Simulation summary

In3Al2Sb5 (I-4m2) by HSE06 → calculated width of the largest electronic gap close to EF 0.919 eV, calculated ε(lowest unoccupied) − ε(highest occupied) 0.919 eV
2H-SiC (P63mc), O substituting for C, 1 in 18 by HSE06 → calculated width of the largest electronic gap close to EF 1.369 eV, calculated ε(lowest unoccupied) − ε(highest occupied) 0.866 eV; vs lab value: undoped SiC (2H, P63mc): band gap = 3.33 eV (indirect)
Ga5P2AsSb2 (C2), C substituting for P (site 1 of 2), 1 in 6 by r²SCAN → calculated width of the largest electronic gap close to EF 0.452 eV, calculated ε(lowest unoccupied) − ε(highest occupied) 0.000 eV
cubic Ba2SnTiO6 (Fm-3m) by AM05 → calculated width of the largest electronic gap close to EF 2.881 eV, calculated ε(lowest unoccupied) − ε(highest occupied) 2.881 eV